Computed values

crystal; space group; system; functional; remark; result
chalcopyrite LiGaTe2; I-42d; (110) surface; HSE06, as a correction to r2SCAN+rVV10; about 0.3 eV less on a face of like energy; "ionization energy (HSE06) 5.89 eV; EA (HSE06) 3.39 eV"
Ti3CaSr2O9(110); P4/mmm, #123; -; HSE06, as a correction to r2SCAN+rVV10; "about 1.5 eV less on a face of like energy; the crystal distorts in a learned potential"; "ionization energy (HSE06) 7.18 eV; EA (HSE06) 3.81 eV"
Ba2NiWO6; Fm-3m; (111) surface; HSE06, as a correction to r2SCAN+rVV10; about 1.4 eV more on a face of like energy; "ionization energy (HSE06) 5.53 eV; electron affinity χ of the lowest-energy surface calculated with HSE06 1.04 eV"
Al2GeSe(110); I-42d, #122; -; HSE06, as a correction to r2SCAN+rVV10; -; "ionization energy (HSE06) 5.43 eV; electron affinity χ of the lowest-energy surface calculated with HSE06 3.69 eV"
ScCoTe(110); F-43m, #216; -; HSE06, as a correction to r2SCAN+rVV10; -; "ionization energy (HSE06) 3.61 eV; EA (HSE06) 2.31 eV"
SnInLiSe4(100); I-4, #82; -; HSE06, as a correction to r2SCAN+rVV10; about 0.4 eV less on a face of like energy; "ionization energy (HSE06) 7.04 eV; EA (HSE06) 4.74 eV"
VTaO4(100); I4_1md, #109; -; HSE06, as a correction to r2SCAN+rVV10; -; "ionization energy (HSE06) 7.24 eV; electron affinity χ of the lowest-energy surface calculated with HSE06 4.50 eV"
CdAg2GeTe4(102); I-4, #82; -; HSE06, as a correction to r2SCAN+rVV10; a learned potential puts a cut that couldn't be used 0.06 J/m² lower; "ionization energy (HSE06) 5.46 eV; electron affinity χ of the lowest-energy surface calculated with HSE06 4.64 eV"